Simulation summary

Task: estimate the r2SCAN result for interstitial F in HfTa2C2 (Immm).
Answer: binding energy of a single interstitial F atom 2.78 eV, V(host + one F atom) − V(host) 4.4 Å³ and net spin moment change of the simulation cell after inserting one fluorine atom 0.00 μ_B

Task: estimate the r2SCAN result for interstitial F in Ni4B3 (C2/c).
Answer: binding energy of a single interstitial F atom -0.71 eV, V(host + one F atom) − V(host) 10.9 Å³ and net spin moment change of the simulation cell after inserting one fluorine atom 0.00 μ_B